Simulation summary

Compound & Symmetry & Theory & Remark & Formation energy [eV per atom] \\
\hline
trigonal Hf$_3$S$_4$Se$_2$ & P-3m1 & PBE+D3(BJ) & - & -1.57 \\
monoclinic AsNbS$_4$ & Cm & PBE+D3(BJ) & - & -0.51 \\
monoclinic BiSbSe$_3$ & C2/m & r2SCAN+D3(BJ) & doubtful: it includes the strain energy of another functional's geometry & -0.30 \\
orthorhombic BiSn & Cmce & r2SCAN meta-GGA & - & 0.16 \\